Computed values

orthorhombic RhCa<sub>3</sub>N<sub>3</sub> [Cmcm] | r2SCAN | nearest neighbours (Rh–N) 1.90 Å | nearest neighbours (Ca–N) 2.35 Å
Hf2ON2 [P1] | r2SCAN | nearest neighbours (Hf–N) 2.05 Å | nearest neighbours (Hf–O) 2.12 Å
trigonal ScYS [P3m1] | r2SCAN | nearest neighbours (Sc–S) 2.60 Å | nearest neighbours (Y–S) 2.75 Å
tetragonal FeBaBr<sub>4</sub> [I4<sub>1</sub>22] | r2SCAN+U+rVV10 | nearest neighbours (Fe–Br) 2.45 Å | nearest neighbours (Ba–Br) 3.25 Å
orthorhombic AuY<sub>3</sub>C [Pnma] | r2SCAN | nearest neighbours (Y–C) 2.47 Å | nearest neighbours (Y–Au) 2.94 Å
monoclinic CaSrRb<sub>2</sub>Cl<sub>6</sub> [P2<sub>1</sub>/c] | r2SCAN+rVV10 | nearest neighbours (Ca–Cl) 2.71 Å | nearest neighbours (Sr–Cl) 2.84 Å | nearest neighbours (Rb–Cl) 3.26 Å
monoclinic HgTl<sub>2</sub>Br<sub>2</sub> [P2<sub>1</sub>/m] | r2SCAN+rVV10 | nearest neighbours (Tl–Br) 3.11 Å | nearest neighbours (Hg–Hg) 3.17 Å
trigonal SnBaGe [P3m1] | r2SCAN | nearest neighbours (Sn–Ge) 2.79 Å | nearest neighbours (Ba–Ge) 3.28 Å
triclinic C<sub>13</sub>H<sub>21</sub>ClO<sub>4</sub> [P-1] | r2SCAN+rVV10 | nearest neighbours (H–O) 0.98 Å | nearest neighbours (C–H) 1.09 Å | nearest neighbours (C–O) 1.22 Å | nearest neighbours (C–C) 1.50 Å | nearest neighbours (C–Cl) 1.83 Å
rhombohedral Ti<sub>3</sub>Co<sub>2</sub>P<sub>6</sub>TeO<sub>24</sub> [R3] | r2SCAN+U | nearest neighbours (P–O) 1.51 Å | nearest neighbours (Ti–O) 1.90 Å | nearest neighbours (Co–O) 2.08 Å | nearest neighbours (Te–O) 2.11 Å
tetragonal RhMnYGe<sub>2</sub> [I-4m2] | r2SCAN | nearest neighbours (Ge–Ge) 2.48 Å | nearest neighbours (Mn–Ge) 2.49 Å | nearest neighbours (Rh–Ge) 2.49 Å | nearest neighbours (Y–Ge) 3.11 Å
cubic PbTl<sub>2</sub>O<sub>4</sub> [Fd-3m] | r2SCAN | nearest neighbours (Tl–O) 2.30 Å | nearest neighbours (Pb–O) 2.37 Å